Calculated properties

[PBEsol ΔSCF on r2SCAN+rVV10 geometries] amorphous HfO2 with 6.7 F per nm², F atom (bonded to Hf of the surface) of reacted F2 (split into 2 × F (on Hf)), coverage 0.84 per nm² (remark: not checked against measurements; one small patch, and a learned potential made the glass; the surface is metastable, as it has a lower form; other products may be lower): F 1s binding energy minus that of F bonded to F in gaseous F₂ = -7.65 eV
[HSE06 ΔSCF on r2SCAN+rVV10 geometries] clean bixbyite In₂O₃(111) surface, F atom (bonded to 3 In of the surface) of reacted F2 (split into 2 × F (on In)), at a coverage of 0.56/nm² (remark: not checked against measurements; other products may be lower): F 1s binding energy minus that of F bonded to F in gaseous F₂ = -6.29 eV